crystal & symmetry & system & functional & lattice thermal conductivity (a) [W/(m K)] & lattice thermal conductivity (b) [W/(m K)] & lattice thermal conductivity (c) [W/(m K)] \\
\hline
MgZn3O4 & Cm & at 300 K & r²SCAN & 27 & 32 & 26 \\
iron tungsten oxide (Fe$_{2}$WO$_{6}$) & Pbcn & at 300 K & r2SCAN+U & 4.9 & 3.5 & 6.2 \\